{"compound": "dissociation of adsorbed Si(CH3)3(N(C(CH3)(NCH3))(CH3)) into adsorbed Si(CH3)2(N(C(CH3)(NCH3))(CH3)) and adsorbed CH3 on Co(0001)", "method": "rev-vdW-DF2", "Si-C distance in the transition state (breaking bond) [Å]": 2.01, "magnitude of the transition state's imaginary frequency (rigid slab) [cm-1]": 140, "net Bader charge on the adsorbate in the transition state [e]": -0.41, "zero-point correction to the forward barrier [eV]": -0.03}
{"compound": "splitting of adsorbed cyclo[CH(SiH2)CHCHCHCH] into adsorbed Cp and adsorbed SiH2 on the Si-terminated (110) facet of Mo5Si3", "method": "rev-vdW-DF2", "Si-C distance in the transition state (breaking bond) [Å]": 2.88, "magnitude of the transition state's imaginary frequency (rigid slab) [cm-1]": 135, "net Bader charge on the adsorbate in the transition state [e]": -1.09, "zero-point correction to the forward barrier [eV]": -0.07}